According to MS2, In substituting for Cd (next to 3 S and 1 Se) in HgCd2S2Se (P3m1) (25% In) (remark: doubtful) has a total spin moment m_s of the cell of 0.002 Bohr magnetons and a max. atomic spin moment m_s of 0.000 Bohr magnetons.
According to r2SCAN, MoP₃TaW (Cm, #8) has a DOS within ~0.4 eV of E_F of 0.427 states/eV per atom.
According to PBE, the Al₂AsP (112̄0) surface (P3m1, #156) (thickness t = 6.0 Å) has a theoretical energy gap of 1.10 eV.
According to PBE, the marcasite-type NiSb₂ (010) surface (thickness t = 12.8 Å) has a WF of 4.49 eV.